r2SCAN run on TiCu6Ga6 (Immm, No. 71) finished: calculated density = 7.95 g/cc, decomposition energy (negative if stable) = 6 meV atom⁻¹, energy of cohesion = 3.67 eV/atom, DOS(E_F) = 0.24 per eV per atom